First-principles data

HoNiPb₅ (Pmma, No. 51) | r²SCAN (remark: 4f moments left out) | net spin moment: 0.00 μB per atom
SrNiIn₂O₅ (Pbam, No. 55) | r2SCAN+U (remark: the magnetic order is undecided) | net spin moment: 0.00 μB per atom
CeBN (Cmcm, No. 63) | r²SCAN | modulus of rigidity: 116 GPa | tensile modulus: 279 GPa
V2AsSe (P-6m2) | r²SCAN | V/N: 17.6 Å^3/atom
KSr₂Ti₂OsO₉ (P4mm, No. 99) | r2SCAN+U | net spin moment: 0.00 μB per atom
LiBC2O6 (I-42d) | HSE06 | calculated direct gap E_g^dir: 7.17 eV
Ca₂₁Bi₈Br₁₈ (Fm3̄m, No. 225) | HSEsol | calculated direct gap E_g^dir: 2.16 eV | crystallographic density D_x: 4.07 g/cc | energy relative to competing phases: 28 meV per atom
K₂Na₂Li₂Co₂O₅ (P4₂/mnm, No. 136) | r2SCAN+U | formation energy from the elements: -1.42 eV/atom
Cr₂P(111) surface (Pnma, No. 62) | r²SCAN | E_surf: 1.54 J m-2
Hf5MnSb3 (P63/mcm), (0001) surface | r²SCAN | E_surf: 1.27 J m-2
AlPO4 (Imma) | r2SCAN, under hydrostatic pressure | bulk modulus under hydrostatic pressure: 173 GPa
Fe6UO12 (R-3), (21-31) surface | r²SCAN (remark: perhaps lowered by a distortion) | E_surf: 0.74 J m-2